Calculated properties

When the etch step (*Si)GeBr3 + HF(g) → *SiH + GeBr3F(g) (HF breaking the last Ge-Si back bond) on Si(111) terminated with one H per outermost Si atom (1.15 nm² cell) is calculated with transition-state theory on HSE06-D3(BJ)//r²SCAN+rVV10 with a CCSD(T) cluster correction (remark: r2SCAN+rVV10 missed its lab check on barriers; a lower path may exist), the log10 of the pseudo-first-order rate constant in s⁻¹ per free site, from the gas at 1 Torr and 25 °C is -39.2, the log10 of the pseudo-first-order rate constant in s⁻¹ per free site, from the gas at 1 Torr and 250 °C is -21.2, the log10 of the pseudo-first-order rate constant in s⁻¹ per free site, from the gas at 1 Torr and 600 °C is -11.5, the log10 k (k in s⁻¹) at 25 °C, starting from the adsorbed state is -33.1 and the log10 k (k in s⁻¹) at 250 °C, starting from the adsorbed state is -13.9.

When N_O–Hᵢ in monoclinic hafnium dioxide (space group P2₁/c) (on the O site with 3 Hf neighbours at a mean 2.08 Å, net spin 1 μB at charge +3 and 0 μB at charge +2, in a metastable form at charge +2) is calculated with HSE06 (remark: one charge is never the lowest (negative U); it has rearranged away from the named sites; the pair isn't bound at some charges), the configuration coordinate displacement ΔQ for the +3/+2 transition is 4.80 amu^½ Å and the largest atomic displacement between the +3 and +2 charge states is 0.45 Å.

When randomly placed Ti atoms on Al sites in Ti3Al (space group P63/mmc) (6.2 per 100 lattice sites, or 25% of the Al sites) is calculated with PBEsol, the Fermi-level DOS per atom is 0.68 states/(eV atom).

We ran r²SCAN+rVV10 on Zr-substituted perovskite CaTiO₃ (4 Zr on Ti sites per 8 formula units) (one quasi-random cell, stress-free, space group P1) (remark: not checked against measurements) and found that its maximum O displacement from the ideal position is 0.69 Å.

We ran PBE0-D3(BJ)//ωB97X-D3(BJ) on the gas-phase dissociation SH(NEtMe) → SH + NEtMe (remark: not checked against measurements) and found that its bond dissociation energy at 0 K is 2.42 eV.

When the point defect Kᵢ in monoclinic gallia (in the lowest form on its migration path) is calculated with r2SCAN (remark: a rival form or path lies close; not checked against measurements), the lowest diagonal component of the elastic dipole tensor in its principal axes, for charge state +1 and a Fermi level at the valence band edge (positive if it swells the crystal) is 18.3 eV, the P2 (principal elastic dipole components ordered P1 ≤ P2 ≤ P3, positive = expansive), q = +1, EF = E_VBM is 21.3 eV and the most positive principal value of the elastic dipole tensor for charge state +1, Fermi level pinned at the VBM (positive for an expansive defect) is 33.5 eV.

When an isolated pair of neutral H and Te atoms (lowest electronic state found, head-on collision, by centre-of-mass energy) is calculated with scalar-relativistic ωB97M-V (remark: not checked against measurements), the distance of closest approach r0 at E = 1 eV is 1.191 Å, the distance of closest approach r0 at E = 3 eV is 1.122 Å, the distance of closest approach r0 at E = 10 eV is 0.976 Å, the distance of closest approach r0 at E = 30 eV is 0.781 Å, the distance of closest approach r0 at E = 100 eV is 0.539 Å and the distance of closest approach r0 at E = 300 eV is 0.3594 Å.

When an In atom (bonded to 5 O; 3.94 Å from the defect) at interstitial H (charge -1; as H on metal; nearest metals Ga at 1.6 Å, Zn at 2.1 Å, Ga at 3.2 Å, Zn at 3.4 Å and In at 3.7 Å) in a-InGaZnO₄ at a low density of 4.75 g/cm³ is calculated with HSE06 on r²SCAN geometries (remark: such values missed their lab check, which had only other elements; a learned potential made the glass; usually not the lowest form at this charge), the ¹¹⁵In nuclear quadrupole coupling constant (C_Q) is 195 MHz.

When HF-induced splitting of GeH(SiH₃)₂-SiH₃ (SiGe model cluster) at its Ge–Si bond under aqueous conditions (3 further explicit waters, etchant at 1 mol/L, direct path with no adduct) is calculated with PBE0-D3(BJ)/SMD//B3LYP-D4 (remark: this method missed its lab check; the change with temperature is unreliable; ωB97M-V's barriers for Ge and SiGe are far above those from measured etch rates), the base-10 logarithm of the per-bond Eyring rate in s⁻¹ at 80 °C and an etchant concentration of 1 mol L⁻¹ is -16.0.

When RuAl (space group Pm-3m) (in tension along [111], other stresses relaxed) is calculated with RPBE (remark: the same calculation in r2SCAN missed its lab check; in r2SCAN an instability sets in before the peak), the ideal tensile strength (first maximum of the true stress) is 21.0 GPa.

We ran RPBE//rev-vdW-DF2 on the elementary step CCHCHCCHC(C)O* + * → CCHCHCCHCC* + O* on Rh(211) and found that its activation energy (Ea) relative to the adsorbed reactant state is 1.08 eV.

When the reaction Hf(NMe2)4 → C8H23HfN4* + H* (by C-H scission; Hf(NMe2)4 = tetrakis(dimethylamido)hafnium) at a full inhibitor layer of (dimethylamino)trimethylsilane (bound by SiMe3(NMe2) → SiC5H14N* + ½ H2; 2.0 per nm²) on bare W(110) (1.48 nm² cell) is calculated with r²SCAN+rVV10 (remark: an unconfirmed saddle; the inhibitors move aside, over an unknown barrier), the Bader net atomic charge of the reacting C at the saddle point is 0.32 e and the Bader net atomic charge of the reacting H at the saddle point is -0.27 e.

When the product complex of the gas-phase ligand exchange Ir(acac)(CO)2 + SiCl4 → IrCl(CO)2 + SiCl3OC(CH3)(CHC(CH3)(O)) (singlet; acac: acetylacetonate) is calculated with PW6B95-D3(BJ)//ωB97X-D3(BJ) (remark: not checked against measurements), the ΔH_298 with respect to the isolated reactants is -21.4 kJ/mol.

When Ti(C₆H₆)(ads) on Al₃Ti(110) with Al termination is calculated with rev-vdW-DF2 (remark: this method missed its lab check), the energy of formation from Ti(s), CH₄(g) and H₂(g) is 4.78 eV.

When electron ionization of gaseous AuCl(C₂H₄) with neutral loss of AuCl to leave C₂H₄⁺ and 2 free electrons is calculated with PBE0-D3(BJ)//ωB97X-D3(BJ) (remark: not checked against measurements), the thermochemical reaction threshold ΔE(0 K) is 12.38 eV.

We ran PBE0-D3(BJ)//ωB97X-D3(BJ) on the gas-phase ion-pair formation e⁻ + GaPhCl2 → GaPhCl⁺ + Cl⁻ + e⁻ (remark: not checked against measurements) and found that its thermochemical reaction threshold ΔE(0 K) is 7.62 eV.

When an O atom (bonded to 1 In and 2 Ga at 1.82 to 2.28 Å) in amorphous In-Ga-O with In:Ga = 1:2 (defect-free, quenched sample 1) is calculated with HSE06 on r²SCAN geometries (remark: such values missed their lab check; a learned potential made the glass), the ¹⁷O quadrupole coupling C_Q (eQV_zz/h) is 5.42 MHz.

We ran rev-vdW-DF2 on CH₃(a) → CH₂(a) + H(a) on the Si-terminated (111) face of TiSi₂, Strukturbericht C54 and found that its C-H bond length in the transition state (breaking bond) is 1.67 Å, its imaginary frequency of the transition state (magnitude, rigid slab) is 920 cm⁻¹, its net Bader charge of the adsorbate at the transition state is -1.19 e and its ZPVE correction to the forward barrier height is -0.14 eV.

When the gas-phase dissociative ionization e⁻ + Se(NH2)(NEtMe) → Se(NH2)⁺ + NEtMe + 2 e⁻ is calculated with r²SCAN-D4//ωB97X-D3(BJ) (remark: not checked against measurements), the thermochemical reaction threshold ΔE(0 K) is 10.30 eV.

When B-substituted wurtzite GaN (16.7% cation-site substitution) ((0001) film at -1% biaxial strain, one quasi-random Ga40B8N48 cell) is calculated with LDA (remark: not checked against measurements), the unit-cell edge length a is 3.018 Å and the c is 5.024 Å.

When gaseous Ta(CH3O)Cl4 is calculated with ωB97X-D3(BJ), the electric dipole magnitude is 4.21 D.

When a Zn atom (bonded to 4 O; 1.74 Å from the defect) at an O vacancy holding two H (charge +2; as one H on metal and a hydroxyl; the missing O was bonded to 1 In and 3 Zn; nearest metals Zn at 1.7 Å, Zn at 2.2 Å, Zn at 2.2 Å, In at 2.5 Å and Zn at 3.0 Å) in a-InGaZnO (In:Ga:Zn = 2:1:3) is calculated with r2SCAN (remark: such values missed their lab check; a learned potential made the glass), the electric quadrupole interaction constant C_Q(⁶⁷Zn) is 19.9 MHz and the EFG tensor asymmetry is 0.61.

We ran r²SCAN with HSE06 band edges on the point defect Ruᵢ in t-zirconium oxide (in the growth that favours it most, with chemical potentials relative to the elements of 0 eV for Ru) (remark: a lower state may be missing; an unsure finite-size correction; not checked against measurements) and found that its formation energy at the VBM for charge state +6 is -9.20 eV and its formation energy at the VBM for charge state +4 is -6.48 eV.

When CCl₄ adsorbate on a hydroxylated α-Al₂O₃(0001) surface with a bridging OH coverage of 15.3 per nm² (coverage 0.73 per nm², intact) is calculated with r²SCAN+rVV10, the surface preparation energy (distortion to the adsorption geometry) is 0.00 eV, the adsorbate strain energy (distortion/interaction analysis) is 0.01 eV, the E_int between the deformed adsorbate and surface is -0.44 eV, the dispersion component of the adsorption energy from the nonlocal correlation functional is -0.29 eV, the change in zero-point energy upon adsorption is 0.01 eV and the highest harmonic vibrational frequency of the adsorbate is 745 cm⁻¹.